DFT results

Crystal, Space group, System, Theory, Remark, "ΔE_rel at q = +7, initial geometry q = +6 [eV]"
β-Ga2O3, "C2/m, no. 12", "point defect P_O, on the O site with 4 Ga neighbours at a mean 2.01 Å, and after taking an electron on the O site with 3 Ga neighbours at a mean 1.87 Å, net spin 0 μB at charge +7 and 1 μB at charge +6", HISS, it has rearranged away from the named sites; the same atoms are lower as another defect; one charge is never the lowest (negative U); an unsure charge correction; such values missed their lab check, 2.65